Calculated properties

PBEsol predicts that HgGa2Se2 in C2/m has a polycrystalline shear wave velocity of 1.323 km s⁻¹ and a Debye temperature from elastic constants of 147.5 K.
HISS predicts that In-site Pb (site 1 of 4) in Al₃In₄As₆Sb in Cm (1 in 12) (remark: doubtful) has a total spin moment m_s of the cell of 0.500 μB and a largest atomic spin magnetic moment of 0.072 μB.
PBEsol predicts that the (0001) surface plane of Fe₆Co intermetallic in R3̄m (11.3 Å film) has a ⟨d_NN⟩ of 2.360 angstrom, a slab thickness between the outermost nuclei of 10.25 angstrom and a shortest interatomic distance of 2.313 angstrom.
PBEsol predicts that a neutral Co-on-vanadium antisite (next to 8 Co and 4 V) in V₃Co₅ intermetallic in Cmmm (32-atom cell) has a mean outward displacement of first-shell atoms from the defect site of -0.049 angstrom and a largest displacement of a host atom of 0.131 angstrom.
vdW-DF2 gives the (010) surface plane of Ag₂Te₂S in C2/m (8.5 Å film) a calculated energy band gap of 0.00 eV.
MS0 predicts that a neutral Ga vacancy in MgZrGa2 in P4/mmm (32-atom cell, from the pure elements) (remark: doubtful: it includes the strain energy of another functional's geometry) has an E_f of 1.65 eV.
HSE06+D3 predicts that N₂S₃Cl₂ in P2₁ has a calculated smallest direct gap of 2.946 eV and a directional harmonic mean hole mass ⟨1/m_h*⟩⁻¹ of 2.088 m_e.
mBEEF gives Ru9Zn7Sb8 in Fm-3m a DOS within ~0.4 eV of E_F of 0.616 states/eV per atom.